Within GGA-PBE, KSrTe3U (C2/m) is found to have a density of 5.58 g/cm³, an energy above competing phases of 24 meV/atom, a cohesive energy of 3.79 eV/atom and a states at Fermi level of 0.48 per eV per atom.
V6GaSn (Pmna) was studied in GGA-PBE, where its density equals 7.07 g/cm³, its energy above competing phases equals 9 meV/atom, its cohesive energy equals 4.88 eV/atom and its states at Fermi level equals 1.62 per eV per atom.
AuBaBi (P6_3/mmc) was studied in r2SCAN+rVV10, where its density equals 9.33 g/cm³, its energy above competing phases equals -93 meV/atom, its cohesive energy equals 3.78 eV/atom and its states at Fermi level equals 0.04 per eV per atom.
Within r²SCAN, AuNiTe4 (P2/m) is found to have a density of 8.06 g/cm³, an energy above competing phases of 25 meV/atom, a cohesive energy of 2.99 eV/atom and a states at Fermi level of 0.49 per eV per atom.